Calculated properties

1. defect-free freestanding 1H-WSe<sub>2</sub> monolayer with one S atom on it, atom at the site where it lands: r²SCAN+rVV10 harmonic frequency of the adsorbate's highest mode (frozen substrate) 405 cm⁻¹
2. wurtzite GaN with Sr on 8.33% of the cation sites and Sn on 8.33% of the cation sites, stress-free, one quasi-random Ga40Sr4Sn4N48 cell: HSE06 (remark: not checked against measurements) piezoelectrically stiffened longitudinal sound velocity along the c axis 7.29 km s⁻¹
3. one Zr atom on free-standing monolayer GaS with one S vacancy in the upper face, where it lands from above, in a periodic sheet of 63 atoms: HSE06+rVV10 on r²SCAN+rVV10 geometries E<sub>HOMO</sub> vs. vacuum level on the side with the atom -5.42 eV, ε<sub>LUMO</sub> relative to E<sub>vac</sub> on the atom's side -3.69 eV
4. orthorhombic (Pca2_1) ZrO<sub>2</sub>(111) ferroelectric capacitor with Ru(0001) electrodes at zero bias, 6 cation planes thick, hcp Ru strained to fit the film, abrupt single-domain model, polarization counted from cubic fluorite, with 1/2 O added for each outermost cation at its top interface, polarized toward the top interface: TASK on r²SCAN+rVV10 geometries (remark: not checked against measurements) E<sub>⊥</sub> in the film (normal to the film plane, negative if opposing P) 4.0 MV/cm
5. reaction Ir(cod)(Cp)* + O* → Ir(cod)* + cyclo[CH(O)CHCHCHCH]* on Ir(100), cod: 1,5-cyclooctadiene: RPBE//rev-vdW-DF2 (remark: the path may rise further; the barrier may be too low, as DFT didn't follow the whole path; only an estimate, as no saddle converged) reaction barrier referenced to the separately adsorbed reactants 0.11 eV
6. a-InZnO (In:Zn = 2:1), In atom (bonded to 5 O; to 4 O without the defect; 3.88 Å from the defect) at an O vacancy (charge +2; the missing O was bonded to 2 In and 1 Zn; nearest metals Zn at 1.5 Å, In at 2.1 Å, Zn at 2.7 Å, In at 2.9 Å and Zn at 3.1 Å): HSE06 on r²SCAN geometries (remark: such values missed their lab check, which had only other elements; a learned potential made the glass) quadrupole coupling constant C_Q of ¹¹⁵In -382 MHz
7. SiO<sub>2</sub>(101) (α-cristobalite, 4.9 single silanols/nm²), band of the torsion of OH bonded to Hf (one mode per cell) at the reacting site before the step Hf-O-H* + GaMe3 → Hf-O-GaMe2* + CH4 (earlier: HfCl4 binds at O-H and loses Cl as HCl, then H2O replaces the grafted group's Cl with OH, releasing HCl (three times)), lateral cell size 1.6 nm²: PBEsol (remark: not checked against measurements; less sure, as it couples to atoms that were held) infrared band strength per cell for out-of-plane polarisation 12 km/mol
8. a-InZnO (In:Zn = 1:2), O atom (neighbours Zn at 2.03 Å (which has 5 O), In at 2.09 Å (3 O), In at 2.11 Å (5 O), Zn at 2.14 Å (4 O); 2.93 Å from the defect) at an O vacancy (charge 0; the missing O was bonded to 3 In and 1 Zn; nearest metals In at 1.2 Å, Zn at 2.1 Å, In at 2.3 Å, In at 3.1 Å and In at 3.2 Å): r²SCAN with a full core hole (remark: such values missed their lab check; a learned potential made the glass; the structure isn't a minimum in HSE06) O K-edge absorption onset shift relative to the same atom without the defect -0.43 eV, shift in the center of gravity of the O K-edge absorption relative to the same atom without the defect 0.12 eV
9. wurtzite AlN (P63mc), B on Al's site next to Mg on Al's site, charge -1, C1 symmetry, atom: the defect's B, with 4 N as neighbours: RPBE at r²SCAN's lattice largest wavenumber from the one-atom partial Hessian (rest of the lattice frozen) 703 cm⁻¹
10. the reaction NH2* + O* → NH* + OH* on Al-terminated Ni2Al3(10-11): rev-vdW-DF2 (remark: this method missed its lab check) reaction barrier referenced to the separately adsorbed reactants 1.16 eV
11. intermediate in the gas-phase ligand-exchange reaction ZrF<sub>4</sub> + TiCl<sub>4</sub> → ZrClF<sub>3</sub> + TiCl<sub>3</sub>F, spin singlet, original and newly formed bonds coexisting: ωB97M-V//ωB97X-D3(BJ) (remark: not checked against measurements) ΔH(298 K) relative to separated reactants -31.3 kJ/mol
12. HfO2 (Pca21), Ti on Hf's site next to interstitial O, charge +1, spin 1/2, about C1 symmetry, nucleus: O with 3 Hf at 2.06 to 2.14 Å, 2.59 Å from the atom with the most spin: DD-PBE0 on HSE06 geometries (remark: this charge is never the stable one; the electron may be partly the host's own) ¹⁷O hyperfine coupling (A<sub>xx</sub> + A<sub>yy</sub> + A<sub>zz</sub>)/3 -5.18 MHz, axial component of the ¹⁷O hyperfine tensor, (A∥ − A<sub>iso</sub>)/2 -3.86 MHz, nuclear quadrupole coupling constant of ¹⁷O 2.27 MHz, spin-up minus spin-down electron count in the atom's Voronoi cell 0.021 electrons
13. added Sr atom in a-AlN, net charge +2, Fermi energy at midgap, cell average over ground-state sites: r²SCAN+rVV10 on r²SCAN geometries (remark: not checked against measurements; a learned potential made the glass; the glass settled further in some cells) E<sub>sol</sub> vs. bulk Sr -0.10 eV, E<sub>sol</sub> vs. isolated Sr atom -2.08 eV
14. a-InGaO (In:Ga = 2:1), Ga atom (bonded to 4 O at 1.80 to 1.90 Å) (the lower in coupling of 2 such), defect-free, melt-quenched sample 4: r2SCAN (remark: such values missed their lab check; a learned potential made the glass) ⁷¹Ga QCC (C_Q) -18.3 MHz, EFG asymmetry parameter η 0.84
15. hydroxylated α-Al<sub>2</sub>O<sub>3</sub>(0001) termination with 15.3 μ-OH/nm², C atom (bonded to H, 2 C and La; one of 15 alike) of intact adsorbed LaCp3, adsorbed at an areal density of 0.73/nm²: r²SCAN ΔSCF on r²SCAN+rVV10 geometries (remark: not checked against measurements) initial-state part of the C 1s shift (relative to C bonded to H, 2 C and La in gaseous LaCp3) -0.71 eV
16. hydroxylated wurtzite ZnO(10-10) slab with surface densities of 3.0 terminal OH, 3.0 bridging OH and 3.0 H<sub>2</sub>O per nm², Cl atom (in ClH2Si; bonded to Si) of the adsorbed product of the step O-H* + SiH2Cl2 → O-SiH2Cl* + HCl, adsorbed at an areal density of 0.75/nm²: r²SCAN ΔSCF on r²SCAN+rVV10 geometries (remark: not checked against measurements; the product may have lower forms) Cl 2p3/2 core-level shift (CLS) from the line of Cl bound to Si in gas-phase SiH<sub>2</sub>Cl<sub>2</sub> -1.95 eV, initial-state term of ΔE<sub>B</sub>(Cl 2p3/2) relative to Cl attached to Si in SiH<sub>2</sub>Cl<sub>2</sub> gas -0.73 eV, electronic relaxation part of the chlorine 2p3/2 XPS shift, referenced to Cl attached to Si in SiH<sub>2</sub>Cl<sub>2</sub> vapour -1.22 eV
17. amorphous indium gallium zinc oxide with an atomic ratio of In:Ga:Zn = 3:2:1, O atom (bonded to 2 In, 1 Ga and 1 Zn; 2.95 Å from the defect) at an O vacancy holding one H (charge -1; as H on metal; the missing O was bonded to 2 In and 1 Ga; nearest metals Ga at 1.9 Å, In at 2.3 Å, In at 2.3 Å, In at 3.3 Å and In at 3.5 Å): HSE06 on r²SCAN geometries (remark: such values missed their lab check; a learned potential made the glass; it may ionize in a larger cell; metals trap two of the electrons, and in HSE06 such forms are almost never as stable as charge +1) C_Q(¹⁷O) 3.25 MHz
18. the gas-phase ligand exchange NbHCl4 + BH3 → NbH2Cl3 + BH2Cl: collision-limit rate theory on ωB97M-V//ωB97X-D3(BJ) (remark: not checked against measurements; no saddle was found, and the real rate may be far lower) log10 of an upper limit on the rate constant (cm³ molecule⁻¹ s⁻¹) at 100 °C in the high-pressure limit -11.2, log10 of an upper limit on the rate constant (cm³ molecule⁻¹ s⁻¹) at 200 °C in the high-pressure limit -10.5, log10 of an upper limit on the rate constant (cm³ molecule⁻¹ s⁻¹) at 300 °C in the high-pressure limit -10.1, log10 of an upper limit on the rate constant (cm³ molecule⁻¹ s⁻¹) at 400 °C in the high-pressure limit -9.8
19. V_O + Cl near the interface of m-HfO<sub>2</sub>(001) on amorphous SiO<sub>2</sub>, located in the monoclinic-phase HfO<sub>2</sub>, 0.7 Å off interface #1: HISS (remark: one site in one model; the defect moves or rebonds away from this site; not checked against measurements) passivation reaction energy (negative if exothermic) exchanging atoms with Cl2 molecules (Fermi level at mid-gap of monoclinic HfO2) -0.60 eV, passivation reaction energy (negative if exothermic) from HCl, releasing 1/2 H2 (Fermi level at mid-gap of monoclinic HfO2) 0.42 eV
20. cubic yttrium oxide, Sn incorporated on the Y sublattice, Y site, CN = 6 (O), d<sub>avg</sub> = 2.28 Å, M = 0 μB (q = -1), 1 μB (q = -2): HISS (remark: one charge is never the lowest (negative U); from an extrapolated curve; such barriers missed their lab check, and real ones can be far lower) ΔE<sub>b</sub> for e⁻ capture (Marcus), initial charge state -1 0.21 eV
21. reaction Rh(hfac)(CO)2* + O* → Rh(hfac)(CO)* + CO2* on Rh(111) precovered with 7.6 O per nm², 1.57 nm² cell, hfac: hexafluoroacetylacetonate: harmonic transition-state theory on r²SCAN+rVV10//rev-vdW-DF2 (remark: the same calculation in rev-vdW-DF2 missed its lab check on clean surfaces' barriers; the layer rearranges into a higher form than its reference, and a lower one may exist; the layer has a lower arrangement that the search missed; the search may have missed a lower arrangement of the layer; the barrier may be too low, as DFT didn't follow the whole path; DFT didn't follow the whole path; the slab's lower magnetic state isn't used; may be too fast, as any rise to the separated fragments isn't counted) log10 k<sub>fwd</sub> (s⁻¹ per site, unit coverages) at 200 °C -2.4, log10 k<sub>fwd</sub> (s⁻¹ per site, unit coverages) at 300 °C 0.3, log10 k<sub>fwd</sub> (s⁻¹ per site, unit coverages) at 400 °C 2.2
22. isolated Co adatom on Ta(110) whose top layer contains W at a fraction of 1/4: PBEsol (remark: the same calculation in r2SCAN+rVV10 missed its lab check on metal adatoms; functionals disagree on its spin; the added element's arrangement is assumed) adatom adsorption energy, E<sub>ads</sub> = E(slab+atom) − E(slab) − E(atom) -5.662 eV
23. a-GaZnO (Ga:Zn = 1:2), O atom (bonded to 1 Ga and 3 Zn; 2.71 Å from the defect) at an O vacancy holding one H (charge -1; as H on metal; the missing O was bonded to 1 Ga and 3 Zn; nearest metals Zn at 1.8 Å, Zn at 1.9 Å, Zn at 1.9 Å, Ga at 2.3 Å and Zn at 3.2 Å): HSE06 on r²SCAN geometries (remark: such values missed their lab check; a learned potential made the glass; metals trap two of the electrons, and in HSE06 such forms are almost never as stable as charge +1) C_Q(¹⁷O) -2.54 MHz
24. CuAu-ordered AlGaAs<sub>2</sub> (#115), vanadium incorporated on the Al sublattice, ordered phase of the alloy: r²SCAN with HSE06 band edges (remark: less sure for a partly filled d or f shell; this method missed its lab check) (0/-) level relative to the valence band maximum 1.59 eV, (0/-) level's depth below the conduction band minimum 0.26 eV